First-principles data

Task: estimate the r2SCAN result for the S_O–F_i center in alpha-quartz silicon dioxide (most stable configuration of each charge state) (remark: not checked against measurements).
Answer: transition level above valence band (+1/0) 1.34 eV, pressure coefficient of the transition level's height above the valence band (+1/0) 97 meV/GPa and pressure coefficient of the transition level's depth below the conduction band (+1/0) -4 meV/GPa

Q: What does r2SCAN give for an O atom (neighbours Ga at 1.88 Å (which has 5 O), Ga at 1.89 Å (4 O), Ga at 1.95 Å (4 O); 2.91 Å from the defect) at an O vacancy (charge 0; the missing O was bonded to 3 Ga; nearest metals Ga at 2.1 Å, Ga at 2.1 Å, Ga at 2.3 Å, Ga at 3.0 Å and Ga at 3.2 Å) in Ga2O3 with an amorphous structure (remark: not checked against measurements; a learned potential made the glass; with the core hole its sign may differ)?
A: The initial-state O 1s binding-energy shift (relative to its element's mean in the defect-free film) is 0.66 eV and the initial-state O 1s binding-energy shift (relative to the same atom without the defect) is -0.64 eV.

Q: What does r2SCAN+rVV10 give for a 4-atom Pt cluster on β-Si3N4(10-10) with 4.5 NH2 and 4.5 NH per nm² (most favorable adsorption geometry found, cluster unreacted with the surface) (remark: this method missed its lab check; rests on an intact structure that is metastable against reacting with the surface; the flat form isn't level)?
A: The energy per atom relative to the bulk metal is 1.96 eV, the binding energy per atom against free atoms (positive if bound) is 4.15 eV and the energy to split into adsorbed clusters of 2 and 2 atoms is 2.99 eV.

Task: estimate the r2SCAN+rVV10 result for the band of the O-H stretch of hydrogen-bonded OH bonded to Si (the highest in wavenumber of 3 such; 3 modes per cell) at the reacting site after the step O-H* + HfCl4 → O-HfCl3* + HCl on 4H-SiC(0001), with one OH on each top Si atom (1.0 nm² cell) (remark: not checked against measurements; an idealized termination; the product may have lower forms).
Answer: infrared intensity (per cell, field normal to the surface) 28 km/mol

Q: What does transition-state theory on r2SCAN+rVV10 give for one H2O molecule in amorphous-phase CaMgSi2O6 (at one cell's bottleneck, in a ring of 3 Mg, 2 Si and 5 O atoms, centred 1.52 Å from the nearest atom of the undisturbed glass, closest contact H to O 1.54 Å) (remark: not checked against measurements; a learned potential made the glass; bonds of the glass change; for the intact gas, which may also react with the glass; one of the path's saddles is unconfirmed, so the barrier may be too low; a lower path may be missing; uncertain by an order of magnitude or more; a real film may be far more permeable)?
A: The log10 of the permeability in mol/(m s Pa) (that cell's, dilute gas, 200 °C) is -20.2, the log10 of the permeability in mol/(m s Pa) (that cell's, dilute gas, 400 °C) is -19.0 and the log10 of the permeability in mol/(m s Pa) (that cell's, dilute gas, 900 °C) is -17.7.

Q: What does PBEsol on HSE06 geometries give for the La_Hf–Zr_Hf center in hafnium dioxide [Pca21] (charge 0, spin 1/2, about C1 symmetry, nucleus: Hf with 7 O at 2.03 to 2.26 Å, 4.01 Å from the atom with the most spin) (remark: a lower, rearranged state exists; the electron may be partly the host's own)?
A: The net spin on the atom (in its Voronoi cell) is 0.008 electrons.

Task: estimate the optB88-vdW//rev-vdW-DF2 result for the reaction Ru(cymene)(chd)* → Ru(cymene)* + chd* on Ru(0001) precovered with 5.0 O per nm² (1.59 nm² cell, chd: 1,3-cyclohexadiene, cymene: p-cymene) (remark: the same calculation in rev-vdW-DF2 missed its lab check on clean surfaces' barriers; the barrier may be too high, as the path starts above the reactants' lowest state; the path may rise further; only an estimate, as no saddle converged).
Answer: activation barrier from the adsorbed reactant 1.58 eV

Q: What does HSE06 on r2SCAN geometries give for selenium-doped c-BN (F-43m) (Se on 6.25% of N sites, 5.3×10²¹ Se atoms per cm³) (non-SOC calculation, ordered array of neutral impurities, host at its undoped r2SCAN lattice constants) (remark: not checked against measurements; the Fermi level is uncertain)?
A: The Fermi level above the conduction band edge is 1.054 eV.

Q: What does RPBE//rev-vdW-DF2 give for the reaction HCOOH* → CHOH* + O* on Mo(110) precovered with 2.7 N(CH3)2 per nm² (1.12 nm² cell) (remark: the barrier may be too high, as the path starts above the reactants' lowest state; any barrier to entering the layer is left out)?
A: The energy of the transition state relative to the gas-phase reactant is -0.24 eV.

Q: What does PBEsol on HSE06 geometries give for C on B's site next to Mg on B's site in h-BN [P63/mmc] (at the measured lattice, charge +1, spin 1/2, about C1 symmetry, nucleus: N with 2 B at 1.40 to 1.41 Å and 1 Mg at 1.94 Å, 2.66 Å from the atom with the most spin)?
A: The isotropic ¹⁴N hyperfine coupling a is 36.6 MHz, the axial ¹⁴N hyperfine coupling b (A∥ = a + 2b) is 15.0 MHz, the quadrupole coupling eQVzz/h of ¹⁴N is -1.15 MHz and the net spin on the atom (in its Voronoi cell) is 0.294 electrons.

Q: What does ωB97X-D3(BJ) give for gaseous LaCp2(SiH3)⁻ (doublet, anion of: bis(cyclopentadienyl)(silyl)lanthanum)?
A: The zero-point energy is 5.173 eV.

Task: estimate the r2SCAN+rVV10 + transition-state theory with a kT/h prefactor result for a Si dangling bond back-bonded to three Si atoms near the SiO2/Si(001) interface (0.7 Å into the Si from interface 2, total charge 0, reaction: Si-F + H2O → Si-OH + HF) (remark: one path at one site in one model; not checked against measurements).
Answer: log10 of the zero-point-corrected forward rate per second (at 125 °C) -0.1, log10 of the zero-point-corrected forward rate per second (at 400 °C) 5.4, log10 of the zero-point-corrected reverse rate per second (at 125 °C) 2.8 and log10 of the zero-point-corrected reverse rate per second (at 400 °C) 7.1

Task: estimate the rev-vdW-DF2//r2SCAN+rVV10 result for the reaction Si2Cl6(g) → Si2Cl5* + Cl* (dissociative adsorption; the two halves go to facing atoms of two dimer rows) at whichever two nearby dimer atoms give the lowest path (bare Ge and bare Ge) on clean Ge(001)-2×1 (2.56 nm² cell) (remark: r2SCAN+rVV10 missed its lab check on barriers).
Answer: activation barrier (from the start of the path) 0.12 eV, transition-state energy (relative to the separated reactants) -0.41 eV, reverse barrier 0.88 eV and overall barrier (largest rise from any state to a later one) 0.12 eV

Task: estimate the one-shot HSE06 on r2SCAN+rVV10 orbitals and geometries result for an unsupported ultrathin film of rutile-phase GeO2 (P42/mnm) consisting of 6 cation planes parallel to (110) (2×1 supercell, non-passivated, 2 Y_Ge and 1 V_O in each 36 Å² cell, dopants placed in the outermost cation layer) (remark: not checked against measurements; the k-mesh can miss a band edge).
Answer: ionisation energy (face near the dopants) 8.46 eV, ionisation energy (far face) 9.06 eV, electron affinity (face near the dopants) 5.08 eV, electron affinity (far face) 5.68 eV and calculated band gap (counting any surface states) 3.38 eV

Q: What does r2SCAN on r2SCAN+rVV10 geometries give for a surface Al atom (bonded to 3 O, and to C and Zn of the adsorbate; level with the adsorbate-free surface's top heavy atom) beside intact adsorbed ZnEt2 on Al2O3 (amorphous, bare surface) (areal coverage of 0.90 per square nanometer) (remark: one small patch, and a learned potential made the glass; at best metastable, as a reacted form is lower; a bond of the surface opens)?
A: The Bader charge of Al (ground state) is 2.45 e and the Bader charge of Al (with the core hole, counting its charge) is 2.81 e.

Q: What does rev-vdW-DF2 give for the band of the rock of NH2 bonded to N and Rh (mixed with the twist of NH2 bonded to N and Rh; bend of NH bonded to N and two Rh; one mode per cell) at the reacting site after the step N2H4 → NHNH2* + H* (N2H4 dissociates at a bond to H) on adsorbate-free Rh(111) (1.0 nm² surface cell) (remark: such values missed their lab check in r2SCAN+rVV10; the product may have lower forms)?
A: The harmonic wavenumber is 612 cm-1.

Task: estimate the r2SCAN on r2SCAN+rVV10 geometries result for one Kr atom in amorphous-phase GeSe2 (remark: not checked against measurements; a learned potential made the glass; in some cells one of the path's saddles is unconfirmed, so the barrier may be too low).
Answer: barrier to permeation (highest point of the easiest path through the glass, relative to the free gas, median over 5 cells) 1.19 eV

Task: estimate the ωB97M-V/SMD//B3LYP-D4 result for the aqueous cleavage of the Si-O bond of Si(OH)3-OH by H3PO4 (6 further explicit waters, etchant at 1 mol/L, associative path) (remark: this method missed its lab check).
Answer: gas-phase electronic part of the Gibbs energy barrier at 25 °C -20.6 kJ/mol, continuum solvation part of the Gibbs energy barrier at 25 °C 16.3 kJ/mol, zero-point part of the Gibbs energy barrier at 25 °C 9.8 kJ/mol, thermal enthalpy part of the Gibbs energy barrier at 25 °C -5.6 kJ/mol and entropic (-TΔS) part of the Gibbs energy barrier at 25 °C 66.4 kJ/mol

Task: estimate the r2SCAN result for In migration by the interstitial mechanism in Mo3Si [Pm-3n].
Answer: Bader charge of In (at the transition state) -0.31 e, magnetic moment of In (at the transition state) 0 μB, relaxation volume (at the transition state) 31.0 Å³, shortest In-Si distance (at the transition state) 2.25 Å and shortest In-Mo distance (at the transition state) 2.44 Å

Task: estimate the LAK with a full core hole on r2SCAN geometries result for an O atom (neighbours Ga at 1.85 Å (which has 4 O), Ga at 2.01 Å (5 O), In at 2.08 Å (5 O)) in a-InGaZnO4 (cooling rate 270 K/ps) (no defects, quench #8, broadening = 1 eV, energy calibrated to expt. ZnO peak) (remark: such values missed their lab check; a learned potential made the glass).
Answer: onset of the O K-edge absorption (where the cross-section reaches 0.25 Mb) 532.15 eV, centroid of the O K-edge absorption (over 528 to 548 eV) 538.35 eV, peak energy of the O K-edge absorption (1st of 2 peaks) 534.5 eV and peak energy of the O K-edge absorption (2nd of 2 peaks) 541.6 eV

Q: What does CCSD(T)//ωB97X-D3(BJ) give for the gas-phase ion-pair formation e⁻ + Se(OiPr)2 → Se(OiPr)⁻ + OiPr⁺ (rearranged) + e⁻ (remark: not checked against measurements)?
A: The thermochemical threshold energy at 0 K is 6.41 eV.

Task: estimate the PW6B95-D3(BJ)//ωB97X-D3(BJ) result for the product complex of the gas-phase ligand exchange Hf(N(CH3)2)4 + SiH(CH3)3 → HfH(N(CH3)2)3 + Si(CH3)3(N(CH3)2) (singlet spin state) (remark: not checked against measurements).
Answer: enthalpy at 298 K relative to the separated reactants -5.9 kJ/mol

Q: What does PBEsol on rescaled r2SCAN geometries give for an additional F atom in a-Ta50C25N25 (single supercell, highest TS on the easiest percolation path, d(Ta) = 2.03, 2.11, 2.18 Å, w/o ZPE) (remark: not checked against measurements; for H in metallic glasses such barriers are mostly above the measured ones; a learned potential made the glass)?
A: The activation energy of permeation (per atom, from F2 gas) is -0.48 eV and the activation energy of diffusion is 2.72 eV.

Q: What does PBEsol give for the band of the symmetric Mo-O stretch of O bonded to Mo (one mode per cell) at the reacting site before the step O-H* + O-MoO2Cl* → (O)2MoO2* + HCl (earlier: MoO2Cl2 binds at O-H and loses Cl as HCl) on Si(100)-(2×1), with one OH and one H on each dimer, and every OH on the same side of the row (1.2 nm² cell) (remark: not checked against measurements; another conformer than in r2SCAN+rVV10)?
A: The infrared intensity (per cell, field normal to the surface) is 0.2 km/mol.

Task: estimate the r2SCAN+rVV10 result for Si2Cl6 adsorbed on the hydroxylated (0001) surface of wurtzite ZnO with 5.6 bridging OH per nm² (adsorbed without dissociation, 0.92/nm²) (remark: the slab has an unscreened polarization field; at best metastable, as a reacted form is lower in r2SCAN+rVV10; a bond of the surface opens).
Answer: net Bader charge on the adsorbate 0.00 e and vacuum level shift on adsorption 2.15 eV

Task: estimate the r2SCAN+rVV10//rev-vdW-DF2 result for the reaction NiCp(NO)* + H* → Ni(NO)* + CpH* on Al-terminated NiAl(100) (remark: this method puts whole depositions too far uphill; an adsorbate's ring lies on the surface, and has nearly left its metal).
Answer: reaction energy (each species adsorbed separately) 0.03 eV

Task: estimate the HSE06 ΔSCF on r2SCAN geometries result for an O atom (of a hydroxyl; neighbours In at 2.10 Å (which has 6 O), In at 2.20 Å (5 O), In at 2.32 Å (6 O); H at 0.973 Å; 0.97 Å from the defect) at interstitial H (charge +1; as a hydroxyl; nearest metals Zn at 2.3 Å, In at 2.5 Å, In at 2.5 Å, In at 2.7 Å and In at 2.8 Å) in In-Zn-O in the amorphous phase (In:Zn at. ratio 1:3) (remark: a learned potential made the glass; without the cell's charged background, about 0.2 eV higher per unit of positive charge).
Answer: core-level O 1s binding-energy shift (relative to its element's mean in the defect-free film) 1.88 eV

Task: estimate the RPBE result for a regular Si-N bond at the nitrogen-treated SiO2/4H-SiC interface, polar faces (0.3 Å into the amorphous SiO2 from interface 1, the Si face, (0001), of 4H-SiC against nitrided SiO2, total charge 0, reaction: among the atoms of Si-N + HCl, a step that breaks Si-C and Cl-H and forms Si-Cl, Si-C and N-H) (remark: one path at one site in one model; a more direct path may be much lower; more than one step, with one saddle converged; the reactants have a lower arrangement; not checked against measurements).
Answer: forward barrier 0.37 eV

Q: What does ωB97X-D3(BJ) give for the gas-phase oxidative addition RuCl2(CO)2 + CH3OH → RuH(CH3O)Cl2(CO)2?
A: The Hirshfeld charge on the Ru in the first reactant is 0.47 e, the O-H distance (reacting bond in the second reactant) is 0.96 Å, the O-H Mayer bond order (reacting bond in the second reactant) is 0.98 and the Hirshfeld charge on the O in the second reactant is -0.26 e.

Q: What does CCSD(T)//ωB97X-D3(BJ) give for the vapor-phase ligand metathesis of GaH2(C2H5) with SiH4 giving GaH3 and SiH3CH2CH3 (remark: not checked against measurements)?
A: The reaction enthalpy at 298 K is -5.6 kJ/mol.

Q: What does PBE0-D3(BJ)/SMD//B3LYP-D4 with no outer waters and a literature proton hydration energy give for the formation of the [Sn(SO4)(OH)(H2O)2]⁻ anion by H⁺ release from aqueous [Sn(SO4)(H2O)3] (ligand, in any protonation state: sulfate) (remark: the same calculation in ωB97M-V/SMD missed its lab check; the method's mean absolute error on like measurements is 4.1 log units)?
A: The pKa at 25 °C is 6.3.

Task: estimate the r2SCAN result for an O atom (bonded to 3 Ga; 2.43 Å from the defect) at interstitial H (charge +1; as a hydroxyl; nearest metals Ga at 2.5 Å, In at 2.6 Å, Ga at 2.6 Å, Ga at 2.7 Å and In at 2.8 Å) in In-Ga-O in the amorphous phase (In:Ga at. ratio 1:1) (remark: not checked against measurements; a learned potential made the glass; includes a lasting rearrangement of the glass; without the cell's charged background, about 0.2 eV higher per unit of positive charge; with the core hole its sign may differ).
Answer: initial-state O 1s binding-energy shift (relative to its element's mean in the defect-free film) 0.58 eV and initial-state O 1s binding-energy shift (relative to the same atom without the defect) -0.10 eV